DFT results

crystal, space group, case, functional, remark, result, observed
CsBiO3, Pm-3m, -, r2SCAN+D4, -, volume 16.2 Å³/atom, -
In6S3Se2Te, Cm, "freestanding sheet, 1-layer slab", PBE+D4, doubtful: it includes the strain energy of another functional's geometry, cleavage energy 0.29 J/m2, -
Ge2MoSi2W, P4mm, "tungsten-site vanadium, substituted fraction x = 1/4", GGA-PBEsol, -, density of states within about 0.4 eV of the Fermi level 0.233 states/eV per atom, -
AlInP2, P-4m2, "neutral V_{P} (next to 4 Al), 32 atoms/cell", GGA-PBEsol, -, largest spin moment on one atom 0.043 μB, -
SnSi7, Cmm2, "neutral Cu interstitial, 24-atom cell", revPBE, doubtful, net spin moment of the cell 0.000 μB; largest spin moment on one atom 0.000 μB, -
Fe2O3, R-3c, "(0001) slab, 8.9 Å thick film", GGA-PBEsol, -, work function 3.80 eV, "work function 4.5 eV (α, single crystal, (0001) face, ion-bombarded surface)"
L12 TiZn3, -, "(111) slab, 17.8 Å thick film", WC, doubtful: it includes the strain energy of another functional's geometry, surface energy 1.59 J/m2, -
AlGaO3, P-1, "Cd_{Al}, substituted fraction x = 1/6", GGA-PBEsol, -, lattice constant a 3.021 Å; lattice constant b 5.785 Å; lattice constant c 6.271 Å; mean distance from the doped site to its 6 nearest neighbours 2.217 Å; change in volume per atom 4.251 %, -
GeSSe3Sn, P3m1, "neutral Ge_{i}, 24-atom supercell, referenced to the pure elements", PET-MAD-S 1.6+D3(BJ) (machine-learned potential), -, formation energy 0.24 eV, -
Mg3O4Zn, Pm-3m, -, HSE06@PBE, -, calculated widest gap near the Fermi level 4.220 eV; calculated gap between filled and empty levels 4.220 eV, -
SSeZn2, P3m1, "neutral F_{i}, in-plane strain: +3% biaxial, plane: (0001), cell size: 36 atoms, μi = μi(pure element)", GGA-PBEsol, -, formation energy -1.21 eV, -
AsCo3Mn3Sb2, P-62m, -, MACE-MPA-0 (machine-learned potential), -, formation energy -0.08 eV/atom, -
icosahedral boron arsenide (AsB6), -, "(10-11) slab, 9.7 Å thick film", GGA-PBEsol, -, electron affinity 5.29 eV, -
MoN2W, P3m1, "(11-20) slab, 7.2 Å thick film", r²SCAN, -, density of states within about 0.2 eV of the Fermi level 0.402 states/eV per atom, -
orthorhombic GePd, -, -, GGA-PBE, -, density of states within about 0.2 eV of the Fermi level 0.289 states/eV per atom, -
HfS6Se2Zr3, C2, -, PET-OMAD-S (machine-learned potential), -, formation energy -1.41 eV/atom, -